Computed values

* Ba<sub>2</sub>SrPd<sub>9</sub> in C2/m: DFT (r2SCAN) unit-cell edge length a 9.562 angstrom, unit-cell edge length b 5.521 angstrom, unit-cell edge length c 9.654 angstrom
* scheelite-type lutetium orthovanadate(101) surface, 13.5 Å film: TM EA 3.52 eV
* Hf<sub>4</sub>ZrC<sub>2</sub>N<sub>3</sub>(110) surface in I4mm, 9.1 Å film: DFT (r2SCAN) mean nearest-neighbor separation 2.182 angstrom, slab thickness between the outermost nuclei 7.104 angstrom, shortest interatomic distance d<sub>min</sub> 2.052 angstrom
* Co7Pd4Ni5 in Pmm2, Fe substituting for Ni (next to 2 Co, 8 Ni and 2 Pd), 20% Fe: DFT (PBEsol) DOS within ~0.4 eV of E<sub>F</sub> 1.018 states/eV per atom, spin polarisation near the Fermi level -64.22 %, total spin moment per cell 18.82 Bohr magnetons, maximum local spin moment 2.670 Bohr magnetons
* tetragonal ZnV<sub>2</sub>O<sub>4</sub>, Cr replacing vanadium (Cr<sub>V</sub>), 1 in 8: DFT (PBEsol) unit-cell edge length a 5.850 angstrom, unit-cell edge length c 8.328 angstrom, mean dopant-site bond length (CN = 6) 1.983 angstrom, relative change in mean atomic volume -0.238 %
* KCrSeTe(11-20) surface in R3m, 3.9 Å film: DFT (PBEsol) surface formation energy 0.35 J m-2
* potassium dichloroiodate(001) surface in C2/c, 4.3 Å film: hybrid DFT (HSE06) VBM depth below vacuum 6.97 eV
* La<sub>4</sub>Sc(101) surface in I4/mmm, 10.7 Å film: DFT (PBEsol) surface formation energy 1.02 J m-2